trigonal KBa4C12H8 (P3m1, no. 156) / r2SCAN+rVV10 / mean surface energy of the equilibrium shape 0.35 J/m² / share of the equilibrium shape on its main form of face 85 % / flatness of the equilibrium shape 11.20 / elongation of the equilibrium shape 1 / sphericity of the equilibrium shape 0.41
tetragonal tantalum indium telluride Ta7InTe2 (P4/mmm, no. 123) / r2SCAN+rVV10 / mean surface energy of the equilibrium shape 0.63 J/m² / share of the equilibrium shape on its main form of face 72 % / flatness of the equilibrium shape 4.82 / elongation of the equilibrium shape 1 / formation energy of a 5 nm particle 0.056 eV per atom
Sr3Ti4O11 (Cccm) / r2SCAN+U / mean surface energy of the equilibrium shape 1.05 J/m² / share of the equilibrium shape on its main form of face 41 % / flatness of the equilibrium shape 1.31 / elongation of the equilibrium shape 1.01 / formation energy of a 5 nm particle -3.308 eV per atom
trigonal Ge2 La4 Na2 Te3 (P-3m1, no. 164) / DFT (r2SCAN) / mean surface energy of the equilibrium shape 0.34 J/m² / share of the equilibrium shape on its main form of face 52 % / flatness of the equilibrium shape 2.43 / elongation of the equilibrium shape 1 / sphericity of the equilibrium shape 0.74 / formation energy of a 5 nm particle -1.242 eV per atom
Na2Er2Hg3 (I4/mmm) / r2SCAN+rVV10 / mean surface energy of the equilibrium shape 0.50 J/m² / share of the equilibrium shape on its main form of face 60 % / flatness of the equilibrium shape 3.19 / elongation of the equilibrium shape 1 / sphericity of the equilibrium shape 0.74 / formation energy of a 5 nm particle -0.272 eV per atom
CsAlTa8SiTe8 (P4) / r2SCAN+rVV10 / mean surface energy of the equilibrium shape 0.23 J/m² / share of the equilibrium shape on its main form of face 67 % / flatness of the equilibrium shape 1 / formation energy of a 5 nm particle -0.526 eV per atom
rhombohedral C1 N3 Ti5 (R3, no. 146) / DFT (PBEsol) / mean surface energy of the equilibrium shape 1.81 J/m² / share of the equilibrium shape on its main form of face 100 % / flatness of the equilibrium shape 1.01 / elongation of the equilibrium shape 1 / sphericity of the equilibrium shape 0.81 / formation energy of a 5 nm particle -1.398 eV per atom
triclinic Al1 F1 Ge3 H1 K1 Mg6 O14 (P-1, no. 2) / DFT (r2SCAN) / mean surface energy of the equilibrium shape 0.63 J/m² / share of the equilibrium shape on its main form of face 70 % / flatness of the equilibrium shape 4.18 / elongation of the equilibrium shape 1.09 / sphericity of the equilibrium shape 0.64 / formation energy of a 5 nm particle -2.484 eV per atom
Mo5O12 (R-3c) / r2SCAN+U / mean surface energy of the equilibrium shape 0.51 J/m² / share of the equilibrium shape on its main form of face 96 % / flatness of the equilibrium shape 1 / elongation of the equilibrium shape 1.02 / sphericity of the equilibrium shape 0.82 / formation energy of a 5 nm particle -1.890 eV per atom
hexagonal As2 Mo5 P4 (P-6m2, no. 187) / DFT (r2SCAN) / mean surface energy of the equilibrium shape 1.14 J/m² / share of the equilibrium shape on its main form of face 61 % / flatness of the equilibrium shape 3.18 / elongation of the equilibrium shape 1 / sphericity of the equilibrium shape 0.74 / formation energy of a 5 nm particle -0.376 eV per atom
B-tantala (C2/c, no. 15) / r2SCAN+rVV10 / mean surface energy of the equilibrium shape 1.33 J/m² / share of the equilibrium shape on its main form of face 29 % / flatness of the equilibrium shape 1 / elongation of the equilibrium shape 1.21 / sphericity of the equilibrium shape 0.92 / formation energy of a 5 nm particle -3.004 eV per atom
monoclinic cesium iridium oxide CsIr2O4 (P2_1/m, no. 11) / DFT (r2SCAN) / mean surface energy of the equilibrium shape 0.56 J/m² / share of the equilibrium shape on its main form of face 43 % / flatness of the equilibrium shape 2.61 / elongation of the equilibrium shape 1.01 / sphericity of the equilibrium shape 0.79 / formation energy of a 5 nm particle -0.937 eV per atom
rhombohedral vanadium oxide V6O7 (R-3, no. 148) / DFT (r2SCAN) / mean surface energy of the equilibrium shape 1.45 J/m² / share of the equilibrium shape on its main form of face 73 % / flatness of the equilibrium shape 1 / elongation of the equilibrium shape 1.09 / sphericity of the equilibrium shape 0.87 / formation energy of a 5 nm particle -2.299 eV per atom
hexagonal dihafnium sulfide (P6_3/mmc, no. 194), face: (0 0 1) / DFT (r2SCAN) / mean surface energy of the equilibrium shape 1.77 J/m² / share of the equilibrium shape on its main form of face 35 % / flatness of the equilibrium shape 1.17 / elongation of the equilibrium shape 1 / sphericity of the equilibrium shape 0.93 / formation energy of a 5 nm particle -0.895 eV per atom
monoclinic barium zirconium sulfide Ba3Zr2S7 (C2/m, no. 12) / r2SCAN+rVV10 / mean surface energy of the equilibrium shape 0.60 J/m² / share of the equilibrium shape on its main form of face 29 % / flatness of the equilibrium shape 1.23 / elongation of the equilibrium shape 1.21 / sphericity of the equilibrium shape 0.92 / formation energy of a 5 nm particle -2.075 eV per atom
trigonal ytterbium carbide Yb2C (P-3m1, no. 164), face: (0 0 1) / DFT (r2SCAN) / mean surface energy of the equilibrium shape 0.73 J/m² / share of the equilibrium shape on its main form of face 31 % / flatness of the equilibrium shape 1.69 / elongation of the equilibrium shape 1 / formation energy of a 5 nm particle 0.035 eV per atom / share of the equilibrium shape on {0001} 29 %
rhombohedral B6 Mo1 O12 (R-3, no. 148) / DFT (r2SCAN) / mean surface energy of the equilibrium shape 0.55 J/m² / share of the equilibrium shape on its main form of face 56 % / flatness of the equilibrium shape 1 / elongation of the equilibrium shape 1.01 / sphericity of the equilibrium shape 0.90 / formation energy of a 5 nm particle -2.324 eV per atom
AuPS (Pnma) / DFT (r2SCAN) / mean surface energy of the equilibrium shape 0.18 J/m² / share of the equilibrium shape on its main form of face 67 % / flatness of the equilibrium shape 3.88 / elongation of the equilibrium shape 2.31 / sphericity of the equilibrium shape 0.57 / formation energy of a 5 nm particle -0.142 eV per atom
orthorhombic Cs4RbTh10Ga24 intermetallic (Pmm2, no. 25) / r2SCAN+rVV10 / mean surface energy of the equilibrium shape 0.26 J/m² / share of the equilibrium shape on its main form of face 83 % / flatness of the equilibrium shape 8.21 / sphericity of the equilibrium shape 0.47
NaBeB3O6 (C2221) / DFT (r2SCAN) / mean surface energy of the equilibrium shape 0.49 J/m² / flatness of the equilibrium shape 1.05 / elongation of the equilibrium shape 1.05 / sphericity of the equilibrium shape 0.92 / formation energy of a 5 nm particle -2.518 eV per atom
rhombohedral As4 Ca1 Ge1 Na1 Sn3 (R3m, no. 160) / r2SCAN+rVV10 / mean surface energy of the equilibrium shape 0.59 J/m² / flatness of the equilibrium shape 1.25 / elongation of the equilibrium shape 1 / sphericity of the equilibrium shape 0.88 / formation energy of a 5 nm particle -0.322 eV per atom
cubic zirconium cobalt antimonide Zr2CoSb2 (F-43m, no. 216) / DFT (r2SCAN) / mean surface energy of the equilibrium shape 1.36 J/m² / flatness of the equilibrium shape 1 / elongation of the equilibrium shape 1 / sphericity of the equilibrium shape 0.97 / formation energy of a 5 nm particle -0.441 eV per atom
L21 Pd2MnSn / DFT (r2SCAN) / mean surface energy of the equilibrium shape 1.14 J/m² / flatness of the equilibrium shape 1 / elongation of the equilibrium shape 1 / sphericity of the equilibrium shape 0.93 / formation energy of a 5 nm particle -0.380 eV per atom
tetragonal Ca1 Cu2 S4 Si1 (I-42m, no. 121), face: (0 0 1) / r2SCAN+rVV10 / mean surface energy of the equilibrium shape 0.60 J/m² / share of the equilibrium shape on its main form of face 56 % / flatness of the equilibrium shape 1.35 / elongation of the equilibrium shape 1 / sphericity of the equilibrium shape 0.91 / formation energy of a 5 nm particle -0.909 eV per atom